First-principles data

Q: What does PBE give for a 2D sheet of GeSe (germanium selenide)?
A: The ionization potential is 4.53 eV.

Task: estimate the PBE result for a 2D sheet of TlGaSSe (remark: doubtful).
Answer: ionization potential 5.34 eV

Task: estimate the HSE06 result for a 2D sheet of As3In2GaSe6Te3 (remark: doubtful).
Answer: ionization potential 5.06 eV

Q: What does PBEsol give for a 2D sheet of Re2MoS5Se (remark: doubtful)?
A: The ionization potential is 4.76 eV.

Task: estimate the PBEsol result for a 2D sheet of ordered CdS0.5Se0.5 (remark: doubtful).
Answer: ionization potential 4.80 eV

Task: estimate the HSE06 result for a 2D sheet of Sn2BiNbO6 (+0.8% in-plane biaxial strain).
Answer: ionization potential 6.11 eV

Q: What does r2SCAN+rVV10 give for a sheet of GeSSe (remark: doubtful)?
A: The ionization potential is 5.99 eV.

Task: estimate the HSE06 result for a sheet of ZnGa2Se4.
Answer: ionization potential 5.30 eV